{"formula": "bcc Mo Σ7(321)[-111] symmetric tilt GB with Cu solute", "case": "solute coverage 1.08 atoms/nm²", "xc": "DFT-PBEsol", "remark": "the same calculation in r2SCAN missed its lab check", "most negative segregation energy among the sites, from the most stable site in bulk Mo (negative = attractive) [eV]": -0.96}